Computed values

- CrMnPt2Cd2 in Pm, No. 6: r2SCAN density of states within about 0.4 eV of the Fermi level 0.443 states/eV per atom, largest spin moment on one atom 4.221 μB
- silicon(IV) oxide in Pccn, No. 56: PBEsol lattice constant a 4.729 Å, lattice constant b 8.093 Å, lattice constant c 8.637 Å, density 2.415 g/cm³, mean distance to the nearest neighbour 1.616 Å, shortest distance from Si to its first shell of neighbours 1.610 Å; vs observed: SiO2 (hexagonal): density = 2650 kg/m³ (298 K)
- MgSc2SiO6 in P-6m2, No. 187: HSE06 calculated band gap 3.37 eV
- δ-MoN in P63mc, -1% biaxial strain in the (0001) plane: PBE (remark: doubtful: the average over energy may be far from the value at the Fermi level itself, and can even change the other way) density of states within about 0.4 eV of the Fermi level 0.416 states/eV per atom